Computed values

Within DD-r2SCAN + one-dimensional multiphonon theory with HSE06 coupling, a Mg–vacancy defect pair (Mg_Si–V_O) in alpha-quartz silica (No. 154) (net magnetization 0 μB (q = +2), 1 μB (q = +1), metastable geometry for q = +1) (remark: it has rearranged away from the named sites; a lower electronic state was found; an unsure charge correction; one vibration describes it poorly; from an extrapolated curve; other routes probably dominate; such values missed their lab check badly, and real capture can be far faster) is found to have a direct nonradiative multiphonon electron capture cross section at room temperature, initial charge state +2 of 2.8e-16 cm².
Within r2SCAN + one-dimensional multiphonon theory with HSE06 coupling, Zn on Si's site next to interstitial Co in diamond cubic Si (Fd-3m) (net spin 1 μB at charge 0 and 2 μB at charge -1) (remark: the spin is unsure; from an extrapolated curve; other routes probably dominate; such values missed their lab check badly, and real capture can be far faster) is found to have a direct nonradiative multiphonon electron capture cross section at room temperature, initial charge state 0 of 9.3e-22 cm².
Within HSE06 + one-dimensional multiphonon theory, substitutional Sc on the Hf site (Sc_Hf) in polar orthorhombic hafnium oxide (No. 29) (total magnetization (μB): 1 for q = 0, 0 for q = -1) (remark: the same atoms are lower as another defect; from an extrapolated curve; near or past the s-wave limit, so it only shows fast capture; such values missed their lab check badly, and real capture can be far faster) is found to have a hole trapping cross-section at room temperature, direct multiphonon mechanism, trap charge -1 before capture of 1.6e-13 cm², a hole trapping cross-section at 150 K, direct multiphonon mechanism, trap charge -1 before capture of 2.8e-13 cm², a hole trapping cross-section at 450 K, direct multiphonon mechanism, trap charge -1 before capture of 1.1e-13 cm², a Cp (300 K, direct multiphonon capture, defect charge q = -1 before capture) of 9.7e-07 cm³/s and an apparent activation energy Eσ for hole capture at charge -1, from the cross-section near 300 K of -0.02 eV.
Substitutional Hg on the Ti site (Hg_Ti) in tetragonal strontium titanate (net magnetization 0 μB (q = 0), 1 μB (q = -1), metastable geometry for q = 0) was studied in HSE06 + one-dimensional multiphonon theory (remark: one charge is never the lowest (negative U); depends on the cell's size; may include a distortion of the host itself; other routes probably dominate; such values missed their lab check badly, and real capture can be far faster), where its hole trapping cross-section at room temperature, direct multiphonon mechanism, trap charge -1 before capture equals 6.9e-15 cm², its hole trapping cross-section at 150 K, direct multiphonon mechanism, trap charge -1 before capture equals 1.2e-14 cm², its hole trapping cross-section at 450 K, direct multiphonon mechanism, trap charge -1 before capture equals 4.8e-15 cm², its Cp (300 K, direct multiphonon capture, defect charge q = -1 before capture) equals 4.5e-08 cm³/s and its apparent activation energy Eσ for hole capture at charge -1, from the cross-section near 300 K equals -0.02 eV.
A F–Mn defect pair (F_N–Mn_Ga) in wurtzite gallium nitride (No. 186) (total magnetization (μB): 4 for q = +2, 5 for q = +1) was studied in DD-r2SCAN + one-dimensional multiphonon theory with HSE06 coupling (remark: other routes probably dominate; such values missed their lab check badly, and real capture can be far faster), where its direct nonradiative multiphonon electron capture cross section at room temperature, initial charge state +2 equals 2.1e-24 cm².
N at an interstitial site (N_i) in ZB gallium arsenide (net magnetization 0 μB (q = +1), 1 μB (q = 0), metastable geometry for q = +1) was studied in DD-r2SCAN + one-dimensional multiphonon theory with HSE06 coupling (remark: one charge would lose its carrier to a band; such values missed their lab check badly, and real capture can be far faster), where its hole trapping cross-section at room temperature, direct multiphonon mechanism, trap charge 0 before capture equals 1e-15 cm².
A vacancy on the Si sublattice (V_Si) in zircon-type ZrSiO4 (net magnetization 1 μB (q = -1), 0 μB (q = -2), metastable geometry for q = -1) was studied in r2SCAN + one-dimensional multiphonon theory with HSE06 coupling (remark: one charge is never the lowest (negative U); other routes probably dominate; depends on where the coupling is taken; such values missed their lab check badly, and real capture can be far faster), where its hole trapping cross-section at room temperature, direct multiphonon mechanism, trap charge -2 before capture equals 1.1e-14 cm².
Within DD-r2SCAN + one-dimensional multiphonon theory with HSE06 coupling, Ag on Ga's site in CuAu-I ordered InGaAs2 (P-4m2) (net spin 1 μB at charge -1 and 0 μB at charge -2) (remark: from an extrapolated curve; other routes probably dominate; depends on where the coupling is taken; such values missed their lab check badly, and real capture can be far faster) is found to have a hole trapping cross-section at room temperature, direct multiphonon mechanism, trap charge -2 before capture of 2.5e-22 cm².